When Ru at the Σ9 (114)[1-10] symmetric tilt grain boundary in fcc Rh (one solute atom per 1.23 nm²) is calculated with r²SCAN (remark: this method missed its lab check), the segregation energy from a substitutional site in bulk Rh (negative if bound) (most stable site) is -0.06 eV.